Formula & Case & Theory & Remark & Result \\
\hline
otherwise H-covered 4H-SiC(0001) with bilayer steps & reaction SiCl2(g) + CH3* → CH2(SiHCl2)* (insertion in a surface bond) at a surface C atom at a step's edge, a neighbouring C bears H, 2.62 nm² cell & HSE06-D3(BJ)//r2SCAN+rVV10 & not checked against measurements & adsorption energy of the reactant before it reacts (negative values mean binding) -0.64 eV; reaction energy relative to the separated reactants -1.69 eV \\
diamond(111), with one H on each top C atom & etch step (*C)3CH + H2O(g) → (*C)3C(OH) + H2(g) (H2O replacing H), cell area 0.88 nm² & HSE06-D3(BJ)//r2SCAN+rVV10 & not checked against measurements & ΔE_ads before reaction (negative if bound) -0.11 eV; E_rxn, isolated reactants to isolated products 0.97 eV; reaction energy with products still adsorbed, relative to the separated reactants 0.90 eV; energy change on desorption of the gaseous product 0.07 eV \\
clean Si(001)-2×1 & reaction GeH4(g) → GeH3* + H* (dissociative adsorption) at facing atoms of two dimer rows (bare Si and bare Si), 2.36 nm² cell & r2SCAN+rVV10 & not checked against measurements & adsorption energy of the reactant before it reacts (negative values mean binding) -0.48 eV \\
clean GaP(001)-2×4 with mixed dimers & reaction SiH4(g) → SiH3* + H* (dissociative adsorption; SiH3 goes to the P atom and H to the Ga atom) at the two atoms of one dimer (bare Ga and bare P), 2.36 nm² cell & rev-vdW-DF2//r2SCAN+rVV10 & not checked against measurements & adsorption energy of the reactant before it reacts (negative values mean binding) -0.19 eV; reaction energy relative to the separated reactants -0.75 eV \\
amorphous SiO2 with 4.1 OH per nm² & etch step (*O)3Si(OH) + HF(g) → (*O)3SiF + H2O(g) (HF replacing OH, with a neighbouring group of the surface as the proton's relay), at a site where one Si atom starts bonded to O at 1.60, O at 1.63, O at 1.64, O at 1.64 Å, 1.45 nm² cell & r2SCAN+rVV10 & not checked against measurements; one patch of a glass that a learned potential made; one site of one small amorphous model; the surface is metastable, as it has a lower form & ΔE_ads before reaction (negative if bound) -0.65 eV; E_rxn, isolated reactants to isolated products -0.33 eV; reaction energy with products still adsorbed, relative to the separated reactants -0.64 eV; energy change on desorption of the gaseous product 0.31 eV \\
F-terminated Si0.5Ge0.5(100)-(2×1) surface with one F per dimer atom & etch step F2(g) → F (on a further Si) + F (on its neighbour Ge and a further Si), with the surface's Ge-Si parted (the first reaction of F2 near the Ge-Ge back bond of (*Ge)GeF3; once the site has reacted with 2 F2), cell area 1.22 nm² & RPBE//r2SCAN+rVV10 & not checked against measurements; one random arrangement of the alloy & ΔE_ads before reaction (negative if bound) 0.32 eV; reaction energy from the separated reactants to the product -4.87 eV \\
amorphous HfO2 at zero adsorbate coverage & etch step *Hf + *OH + HF(g) → *Hf-F + H2O(g) (HF turning OH into H2O; once the site has reacted with 1 HF), cell area 1.19 nm² & RPBE//r2SCAN+rVV10 & not checked against measurements; one patch of a glass that a learned potential made & ΔE_ads before reaction (negative if bound) -0.14 eV; E_rxn, isolated reactants to isolated products -0.18 eV; reaction energy with products still adsorbed, relative to the separated reactants -0.28 eV; energy change on desorption of the gaseous product 0.10 eV \\
α-AlF3(01-12) with a single AlF3 ad-unit & ligand transfer F* + Hacac → acac* + HF, which hands acac to the added Al atom (originally bonded to 5 F), cell area 1.92 nm² & RPBE//r2SCAN+rVV10 & not checked against measurements & ΔE_ads before reaction (negative if bound) -0.91 eV; E_rxn, isolated reactants to isolated products 0.21 eV; reaction energy with products still adsorbed, relative to the separated reactants 0.02 eV; energy change on desorption of the gaseous product 0.20 eV; ΔE_rxn (separated reactants → separated products, lowest-energy surface configuration found) 0.52 eV \\
clean GaAs(001)-(2×4)β2 & reaction GaCl3(g) → GaCl2* + Cl* (dissociative adsorption) at the two atoms of one dimer (bare As and bare As), first-layer dimer, supercell area 2.55 nm² & rev-vdW-DF2//r2SCAN+rVV10 & not checked against measurements & adsorption energy of the reactant before it reacts (negative values mean binding) -1.41 eV; reaction energy relative to the separated reactants -0.70 eV \\
bare MgO(100) & reaction Hf(NMe2)4 → Hf(NMe2)3* + NMe2* (dissociative adsorption), 1.41 nm² cell & rev-vdW-DF2//r2SCAN+rVV10 & not checked against measurements & adsorption energy of the reactant before it reacts (negative values mean binding) -1.41 eV \\
(010) YF3 surface & ligand transfer F* + Hhfac → hfac* + HF, which hands hfac to a top Y atom (originally bonded to 8 F), cell area 1.66 nm² & rev-vdW-DF2//r2SCAN+rVV10 & not checked against measurements & ΔE_ads before reaction (negative if bound) -0.89 eV; reaction energy with products still adsorbed, relative to the separated reactants -0.41 eV; ΔE_rxn (separated reactants → separated products, lowest-energy surface configuration found) -0.08 eV \\
Ge(111), with one H on each top Ge atom & etch step (*Ge)SiH2F + H(g) → *Ge• + SiH3F(g) (H• breaking the last Si-Ge back bond, from the Si side), 1.25 nm² cell & rev-vdW-DF2//r2SCAN+rVV10 & not checked against measurements & ΔE_ads prior to reaction (< 0 when bound) -0.04 eV; E(separated products) − E(separated reactants) -1.34 eV; relative energy of the adsorbed product state (separated reactants = 0) -1.54 eV; E_des of the gaseous product 0.20 eV \\